| Compound | System | Functional | Remark | Electron affinity [eV] |
|---|---|---|---|---|
| rhombohedral tungsten(IV) sulfide | nanosheet, 3 layers | TASK | doubtful | 3.87 |